DFT results

| Compound | Space group | Case | Theory | Result | observed |
|---|---|---|---|---|---|
| GeGaSbS4 | I-4m2 | - | DFT-PBE | crystal density 4.362 g/cm3; mean nearest-neighbour distance 2.565 Å; a-axis length 5.363 Å; cell parameter along the c axis 10.39 Å; average nearest-neighbor distance at the 6-coordinate Ga site 2.606 Å | - |
| ReMoW2Se8 | Pm | - | PBE+D3(BJ) | crystal density 8.754 g/cm3; mean nearest-neighbour distance 2.531 Å; a-axis length 5.896 Å; length of lattice vector b 3.252 Å; cell parameter along the c axis 12.74 Å; conventional-cell β 95.57 ° | - |
| Ag2O | Fm-3m | - | DFT-PBEsol | crystal density 8.526 g/cm3; mean nearest-neighbour distance 2.447 Å; a-axis length 5.652 Å; average nearest-neighbor distance at the 4-coordinate Ag site 2.447 Å | Ag2O (cubic, Pn-3m): density 7.143 g/cm³ (289.8 K) |
| MoAgO3 | Pm-3m | - | DFT-PBEsol | crystal density 7.181 g/cm3; mean nearest-neighbour distance 2.099 Å; a-axis length 3.876 Å; average nearest-neighbor distance at the 6-coordinate Mo site 1.938 Å | - |
| YReRh2Si2 | Cmmm | - | DFT-PBE | crystal density 9.041 g/cm3; mean nearest-neighbour distance 2.556 Å; a-axis length 5.500 Å; length of lattice vector b 9.884 Å; cell parameter along the c axis 3.629 Å; average nearest-neighbor distance at the 8-coordinate Rh site 2.599 Å | - |
| scandium(III) telluride (Sc2Te3) | R-3m | - | PBE+D3(BJ) | crystal density 5.526 g/cm3; mean nearest-neighbour distance 2.859 Å; a-axis length 4.060 Å; cell parameter along the c axis 29.85 Å; average nearest-neighbor distance at the 6-coordinate Sc site 2.914 Å | Sc2Te3 (phase not stated): density 5.29 g/cm³ |
| RePt2SnS8 | Cm | - | rVV10 | crystal density 6.371 g/cm3; mean nearest-neighbour distance 2.441 Å; a-axis length 22.74 Å; length of lattice vector b 3.596 Å; cell parameter along the c axis 6.308 Å; conventional-cell β 106.0 ° | - |
| platinum diphosphide (PtP2) | C2/c | - | DFT-r2SCAN | crystal density 8.439 g/cm3; mean nearest-neighbour distance 2.256 Å; a-axis length 7.004 Å; length of lattice vector b 5.826 Å; cell parameter along the c axis 5.830 Å; conventional-cell β 121.8 ° | PtP2 (Pa-3): density 9.01 g/cm³ (298 K) |
| Cu4SiP10 | R3m | - | DFT-PBEsol | crystal density 4.025 g/cm3; mean nearest-neighbour distance 2.216 Å; a-axis length 6.990 Å; cell parameter along the c axis 17.32 Å; average nearest-neighbor distance at the 6-coordinate Si site 2.523 Å | - |
| TiGe | P63/mmc | - | DFT-r2SCAN | crystal density 4.677 g/cm3; mean nearest-neighbour distance 2.519 Å; a-axis length 4.428 Å; cell parameter along the c axis 5.039 Å; average nearest-neighbor distance at the 4-coordinate Ti site 2.538 Å | TiGe (orthorhombic, Pmm2): density 5.86 g/cm³ |
| cotunnite-type titanium dioxide | Pnma | - | DFT-r2SCAN | crystal density 5.183 g/cm3; mean nearest-neighbour distance 2.008 Å; a-axis length 5.183 Å; length of lattice vector b 3.158 Å; cell parameter along the c axis 6.253 Å; average nearest-neighbor distance at the 7-coordinate Ti site 2.052 Å | TiO2 (rutile, P42/mnm): density 4.17 g/cm³ (given as specific gravity) |
| tungsten (W) | - | -1% biaxial strain in the (001) plane | DFT-PBEsol | crystal density 19.63 g/cm3; mean nearest-neighbour distance 2.724 Å; minimum distance from W to its nearest neighbors 2.724 Å; distance from W to its farthest first-shell neighbor 2.724 Å; strain component in the direction normal to (001) 0.897 % | unstrained W (cubic, Im-3m): density 19.3 g/cm³ |
| Ca2Si3C | R32 | - | DFT-PBE | crystal density 2.723 g/cm3; mean nearest-neighbour distance 2.305 Å; a-axis length 8.360 Å; cell parameter along the c axis 10.66 Å; mean radius of the first coordination shell around the calcium site 3.281 Å | - |
| TiPbO2S | P4/mmm | - | DFT-PBE | crystal density 6.756 g/cm3; mean nearest-neighbour distance 2.249 Å; a-axis length 3.965 Å; cell parameter along the c axis 4.990 Å; average nearest-neighbor distance at the 4-coordinate Ti site 1.982 Å | - |
| rubidium hexafluorostannate (Rb2SnF6) | P-3m1 | - | DFT-PBEsol | crystal density 4.418 g/cm3; mean nearest-neighbour distance 2.195 Å; a-axis length 6.046 Å; cell parameter along the c axis 4.793 Å; average nearest-neighbor distance at the 12-coordinate Rb site 3.028 Å | - |
| barium disilicate (BaSi2O5) | C2/m | - | DFT-PBEsol | crystal density 5.016 g/cm3; mean nearest-neighbour distance 1.823 Å; a-axis length 15.32 Å; length of lattice vector b 3.635 Å; cell parameter along the c axis 9.794 Å; conventional-cell β 95.19 ° | BaSi2O5 (phase not stated): density 3.7 g/cm³ (orthorhombic) |
| In3PAs2 | P3m1 | - | DFT-r2SCAN | crystal density 5.275 g/cm3; mean nearest-neighbour distance 2.600 Å; a-axis length 4.271 Å; cell parameter along the c axis 10.47 Å; average nearest-neighbor distance at the 4-coordinate As site 2.631 Å | - |
| ScErC4 | Pmmm | - | DFT-PBEsol | crystal density 7.441 g/cm3; mean nearest-neighbour distance 1.869 Å; a-axis length 2.695 Å; length of lattice vector b 3.513 Å; cell parameter along the c axis 6.133 Å; average nearest-neighbor distance at the 12-coordinate Sc site 2.343 Å | - |
| calcium titanate (CaTiO3) | R3m | - | DFT-PBEsol | crystal density 3.928 g/cm3; mean nearest-neighbour distance 1.972 Å; a-axis length 5.428 Å; cell parameter along the c axis 6.758 Å; average nearest-neighbor distance at the 12-coordinate Ca site 2.744 Å | CaTiO3 (Pnma): density 4 g/cm³ |
| cubic perovskite strontium hafnate | - | - | DFT-PBEsol | crystal density 7.613 g/cm3; mean nearest-neighbour distance 2.215 Å; a-axis length 4.092 Å; average nearest-neighbor distance at the 6-coordinate Hf site 2.046 Å | a = 4.08 Å (perovskite, cubic perovskite cell); SrHfO3 (orthorhombic perovskite, Pnma): density 7.6 g/cm³ |
| Ta3Al3N8 | Pm | - | DFT-PBEsol | crystal density 6.612 g/cm3; mean nearest-neighbour distance 1.902 Å; a-axis length 7.757 Å; length of lattice vector b 3.322 Å; cell parameter along the c axis 8.033 Å; conventional-cell β 116.8 ° | - |
| spinel Ni3O4 | - | - | DFT-PBE | crystal density 5.921 g/cm3; mean nearest-neighbour distance 1.922 Å; a-axis length 8.136 Å; mean radius of the first coordination shell around the nickel site 1.942 Å | - |
| BaCaTi2O6 | I-42m | - | DFT-PBEsol | crystal density 5.126 g/cm3; mean nearest-neighbour distance 2.094 Å; a-axis length 5.506 Å; cell parameter along the c axis 7.887 Å; average nearest-neighbor distance at the 12-coordinate Ba site 2.774 Å | - |
| SnHfO4 | R-3m | - | DFT-PBEsol | crystal density 9.273 g/cm3; mean nearest-neighbour distance 2.171 Å; a-axis length 3.518 Å; cell parameter along the c axis 18.11 Å; average nearest-neighbor distance at the 8-coordinate Sn site 2.198 Å | - |